Calculated properties

formula  symmetry  system  functional  remark  ΔE<sub>sub</sub> [eV]
C<sub>2</sub>As<sub>2</sub>Te  P-3m1, No. 164  S-on-Te substitution, 1 in every 7 substituted  PBE+D3(BJ)  doubtful  -0.58